PtRh$_{5}$ (P4/mmm, tetragonal), at the lattice parameters of Rh$_{5}$Co | GGA-PBEsol | mean distance to the closest neighbouring atom 2.615 Å | mean bond length between the Pt site and its 12 nearest neighbours 2.672 Å
Ge$_{2}$LaMnPd (I-4m2, tetragonal), ↑↑↓ spin order | GGA-PBEsol | mean distance to the closest neighbouring atom 2.654 Å
CdZn4SeTe4 (Cm), +3.6% shear strain between [0001] and [1-100] | r²SCAN | mean distance to the closest neighbouring atom 2.609 Å | shortest center-to-vertex distance in the Zn coordination polyhedron 2.458 Å | maximum first-shell bond length around zinc 2.659 Å
CdI2-type HfTe$_{2}$, [11-20]–[0001] shear strain: +3.6% | r2SCAN+D3(BJ) | mean distance to the closest neighbouring atom 2.873 Å | shortest center-to-vertex distance in the Te coordination polyhedron 2.873 Å | maximum first-shell bond length around tellurium 2.881 Å
Ag$_{6}$InNi$_{3}$Sb (Cm, monoclinic), +1% strain along the [010] axis, no transverse cell relaxation | r²SCAN | mean distance to the closest neighbouring atom 2.744 Å | shortest center-to-vertex distance in the Ni coordination polyhedron 2.727 Å | maximum first-shell bond length around nickel 3.024 Å
Pt$_{8}$Sn (I4/mmm, tetragonal), (110) biaxial strain, ε$_{∥}$ = +1.6%, ε$_{⊥}$ = 0 | r²SCAN | mean distance to the closest neighbouring atom 2.828 Å | shortest center-to-vertex distance in the Sn coordination polyhedron 2.831 Å | maximum first-shell bond length around tin 2.862 Å
Ba2CuP2 (Cmc21), +3% shear strain between [100] and [001] | r²SCAN | mean distance to the closest neighbouring atom 2.664 Å | shortest center-to-vertex distance in the P coordination polyhedron 2.282 Å | maximum first-shell bond length around phosphorus 2.321 Å
SiGe (P-4m2), +1.5% biaxial strain in the (100) plane, other dimensions held | HSE | mean distance to the closest neighbouring atom 2.411 Å | shortest center-to-vertex distance in the Ge coordination polyhedron 2.419 Å | maximum first-shell bond length around germanium 2.466 Å
SrO4 (P2/m), on the lattice of CaO4 | r2SCAN+D3(BJ) | mean distance to the closest neighbouring atom 1.579 Å | mean bond length between the Sr site and its 10 nearest neighbours 2.445 Å
ordered NbTe$_{0.25}$S$_{1.75}$ (P3m1, trigonal), [11-20]–[0001] shear strain: +1.12% | r2SCAN+D3(BJ) | mean distance to the closest neighbouring atom 2.493 Å | shortest center-to-vertex distance in the Nb coordination polyhedron 2.462 Å | maximum first-shell bond length around niobium 2.790 Å